{"compound": "cubic Ir2MgSc", "space_group": "Fm-3m", "method": "r²SCAN", "plasma frequency ωp [eV]": 7.22, "rms band velocity at the Fermi level [×10⁵ m/s]": 8.81, "bulk resistivity × electron mean free path [×10⁻¹⁶ Ω m²]": 8.57}
{"compound": "orthorhombic BiAg5Sc6", "space_group": "Immm", "method": "r²SCAN", "plasma frequency ωp [eV]": 3.00, "rms band velocity at the Fermi level [×10⁵ m/s]": 3.08, "bulk resistivity × electron mean free path [×10⁻¹⁶ Ω m²]": 18.1, "minimum plasma frequency [eV]": 2.63, "ωp,max [eV]": 3.28, "product of resistivity and electron mean free path along the most favourable axis [×10⁻¹⁶ Ω m²]": 15.7}
{"compound": "fcc yttrium(III) hydride", "method": "r²SCAN", "plasma frequency ωp [eV]": 1.49, "rms band velocity at the Fermi level [×10⁵ m/s]": 3.09, "bulk resistivity × electron mean free path [×10⁻¹⁶ Ω m²]": 83.3}
{"compound": "monoclinic TaTiTe4", "space_group": "P2/m", "method": "r2SCAN+rVV10", "plasma frequency ωp [eV]": 3.43, "rms band velocity at the Fermi level [×10⁵ m/s]": 4.89, "bulk resistivity × electron mean free path [×10⁻¹⁶ Ω m²]": 21.3, "minimum plasma frequency [eV]": 1.00, "ωp,max [eV]": 4.25, "product of resistivity and electron mean free path along the most favourable axis [×10⁻¹⁶ Ω m²]": 14.4}
{"compound": "orthorhombic GaSmSb2", "space_group": "C2221", "method": "r2SCAN+rVV10", "plasma frequency ωp [eV]": 3.31, "rms band velocity at the Fermi level [×10⁵ m/s]": 7.34, "bulk resistivity × electron mean free path [×10⁻¹⁶ Ω m²]": 39.4, "minimum plasma frequency [eV]": 1.17, "ωp,max [eV]": 3.98, "product of resistivity and electron mean free path along the most favourable axis [×10⁻¹⁶ Ω m²]": 26.7}
{"compound": "tetragonal Al4Nb2La", "space_group": "I4/mmm", "method": "r²SCAN", "plasma frequency ωp [eV]": 3.69, "rms band velocity at the Fermi level [×10⁵ m/s]": 3.21, "bulk resistivity × electron mean free path [×10⁻¹⁶ Ω m²]": 13.5, "minimum plasma frequency [eV]": 3.25, "ωp,max [eV]": 4.43, "product of resistivity and electron mean free path along the most favourable axis [×10⁻¹⁶ Ω m²]": 10.1}
{"compound": "CaInGa", "space_group": "P63mc", "method": "r²SCAN", "plasma frequency ωp [eV]": 1.82, "rms band velocity at the Fermi level [×10⁵ m/s]": 5.58, "bulk resistivity × electron mean free path [×10⁻¹⁶ Ω m²]": 87.3, "minimum plasma frequency [eV]": 1.30, "ωp,max [eV]": 2.03, "product of resistivity and electron mean free path along the most favourable axis [×10⁻¹⁶ Ω m²]": 71.1}
{"compound": "tetragonal Pd6ZrSb", "space_group": "P4/mmm", "method": "r²SCAN", "plasma frequency ωp [eV]": 3.36, "rms band velocity at the Fermi level [×10⁵ m/s]": 3.72, "bulk resistivity × electron mean free path [×10⁻¹⁶ Ω m²]": 17.9, "minimum plasma frequency [eV]": 2.86, "ωp,max [eV]": 3.59, "product of resistivity and electron mean free path along the most favourable axis [×10⁻¹⁶ Ω m²]": 16.1}
{"compound": "monoclinic Ta2CuSe6", "space_group": "C2/m", "method": "r2SCAN+rVV10", "plasma frequency ωp [eV]": 2.16, "rms band velocity at the Fermi level [×10⁵ m/s]": 2.98, "bulk resistivity × electron mean free path [×10⁻¹⁶ Ω m²]": 35.6, "minimum plasma frequency [eV]": 1.06, "ωp,max [eV]": 3.23, "product of resistivity and electron mean free path along the most favourable axis [×10⁻¹⁶ Ω m²]": 18.8}
{"compound": "trigonal Bi2PtLi", "space_group": "P-3m1", "method": "r²SCAN", "plasma frequency ωp [eV]": 5.27, "rms band velocity at the Fermi level [×10⁵ m/s]": 9.33, "bulk resistivity × electron mean free path [×10⁻¹⁶ Ω m²]": 17.1, "minimum plasma frequency [eV]": 3.91, "ωp,max [eV]": 5.84, "product of resistivity and electron mean free path along the most favourable axis [×10⁻¹⁶ Ω m²]": 14.1}
{"compound": "tetragonal Cu3ScLa2Ge4", "space_group": "P-4m2", "method": "r²SCAN", "plasma frequency ωp [eV]": 2.30, "rms band velocity at the Fermi level [×10⁵ m/s]": 5.00, "bulk resistivity × electron mean free path [×10⁻¹⁶ Ω m²]": 55.6, "minimum plasma frequency [eV]": 0.90, "ωp,max [eV]": 2.74, "product of resistivity and electron mean free path along the most favourable axis [×10⁻¹⁶ Ω m²]": 41.7}
{"compound": "monoclinic Pd4Ca3Ba2", "space_group": "P21/c", "method": "r²SCAN", "plasma frequency ωp [eV]": 2.05, "rms band velocity at the Fermi level [×10⁵ m/s]": 3.38, "bulk resistivity × electron mean free path [×10⁻¹⁶ Ω m²]": 42.7, "minimum plasma frequency [eV]": 1.85, "ωp,max [eV]": 2.22, "product of resistivity and electron mean free path along the most favourable axis [×10⁻¹⁶ Ω m²]": 37.4}